First-principles data

Ca3Al2P4 (C2/c); DFT-HSE06; HSE06 hole complexity factor 1.3; hole mass m_h along the lowest-mass direction with the HSE06 hybrid functional 0.21 m₀; HSE06-calculated hole mass m_h along the highest-mass direction 1.03 m₀; min[E_VB1(k) − E_VB2(k)] for the top two valence bands near the VBM (HSE06) 0.41 eV; assured p-type complexity factor at the HSE06 level 1.3; assured HSE06 hole DOS effective mass 0.49 m₀
SeSi (Pmna, no. 53); DFT-HSE06; calculated band gap 1.13 eV